Simulation summary

At the r²SCAN level, the Au_Pt defect in AlPtCaBa (R3m) (Au doping level: 25%) shows a density of states within about 0.4 eV of the Fermi energy of 0.877 states/eV per atom.

At the MVS level, Cu3Pt (I4/mmm) shows a density of states within about 0.2 eV of the Fermi energy of 0.300 states/eV per atom and a mean magnitude of the group velocity on the Fermi surface of 8.254 10⁵ m/s.

According to HSEsol, Ni2TiHf(11-20) surface (R-3m) (t_film = 8.3 Å) has a calculated bandgap of 0.00 eV.

According to SevenNet-0+D3(BJ) (machine-learned potential), Cd5HgO6 (C2/m) has an enthalpy of mixing ΔH_mix from the C2/c end members HgO and CdO of 18.00 meV/atom.